Calculated properties

- amorphous SiO2 film surface with an areal OH density of 4.1/nm², reaction O-[C4H12NSi]* + CoCp2 → O-Co(C5H5)* + [C4H12NSi]C5H5 (CoCp2 = bis(cyclopentadienyl)cobalt) at a full inhibitor layer of bis(dimethylamino)dimethylsilane (bound by SiMe2(NMe2)2 + H* → SiC4H12N* + C2H7N; 2.1 per nm²), 1.45 nm² cell, gas at 10 Pa: transition-state theory on HSE06-D3(BJ)//r2SCAN+rVV10 (remark: not checked against measurements; from a constrained structure, not a true saddle; its electronic state is in doubt; one patch of a glass that a learned potential made; the slab has a lower form; with estimated vibrations) log10 of the first-order rate constant for reaction of the adsorbed species, in s⁻¹, at 250 °C -26.8
- bare W(110), reaction PhCOOH → C7H5O2* + H* (by C-H scission; PhCOOH = benzoic acid), 1.13 nm² cell, gas at 10 Pa: transition-state theory on optB88-vdW//r2SCAN+rVV10 (remark: r2SCAN+rVV10 missed its lab check on sticking probabilities; with estimated vibrations) log10 of the first-order rate constant for reaction of the adsorbed species, in s⁻¹, at 250 °C 5.1
- amorphous Al2O3 with 7.2 OH per nm², reaction [C4H12NSi]* + Mo(MeCp)(CO)2(NO) → [C4H12NSi]Mo(MeCp)(CO)(NO)* + CO (Mo(MeCp)(CO)2(NO) = dicarbonyl(methylcyclopentadienyl)(nitrosyl)molybdenum) at a full inhibitor layer of bis(dimethylamino)dimethylsilane (bound by SiMe2(NMe2)2 + H* → SiC4H12N* + C2H7N; 1.8 per nm²), less one molecule per cell,, 1.11 nm² cell, gas at 10 Pa: transition-state theory on optB88-vdW//r2SCAN+rVV10 (remark: not checked against measurements; an unconfirmed saddle; one patch of a glass that a learned potential made; the slab has a lower form; with estimated vibrations) log10 of the first-order rate constant for reaction of the adsorbed species, in s⁻¹, at 250 °C -7.3
- clean (0001) facet of Ru, reaction MoO2Cl2 → MoO2Cl* + Cl* at a full inhibitor layer of acetic acid (bound by AcOH → C2H3O2* + ½ H2; 7.6 per nm²), less one molecule per cell,, 1.57 nm² cell, gas at 10 Pa: transition-state theory on rev-vdW-DF2//r2SCAN+rVV10 (remark: not checked against measurements; from a constrained structure, not a true saddle; the adsorbed precursor is ionized, so this holds only at about one per cell; the top may be a constrained point on the way into the layer; with estimated vibrations) log10 of the first-order rate constant for reaction of the adsorbed species, in s⁻¹, at 400 °C 9.6
- amorphous HfO2 film surface with an areal OH density of 6.7/nm², reaction O-H* + Hf(NEtMe)4 → O-Hf(NEtMe)3* + HNEtMe (Hf(NEtMe)4 = tetrakis(ethylmethylamido)hafnium) at a full inhibitor layer of acetic acid (bound by AcOH + OH* → C2H3O2* + H2O; 6.7 per nm²), less one molecule per cell,, 1.19 nm² cell, gas at 10 Pa: transition-state theory on HSE06-D3(BJ)//r2SCAN+rVV10 (remark: not checked against measurements; a surface atom is drawn up, over an unknown barrier; crowded by its periodic images; from a constrained structure, not a true saddle; one patch of a glass that a learned potential made; the true top may be higher; with estimated vibrations) log10 of the first-order rate constant for reaction of the adsorbed species, in s⁻¹, at 250 °C 2.8
- β-Si3N4(0001) with 6.0 OH and 6.0 NH per nm², carrying the product of Mo(CO)6 → Mo(CO)5* + CO, reaction Mo(CO)5* + H2 → Mo(CO)4(H2)* + CO, 1.50 nm² cell, gas at 10 Pa: transition-state theory on rev-vdW-DF2//r2SCAN+rVV10 (remark: not checked against measurements; the ligand could probably leave far faster unaided; the slab has a lower form) log10 of the first-order rate constant for reaction of the adsorbed species, in s⁻¹, at 250 °C 2.5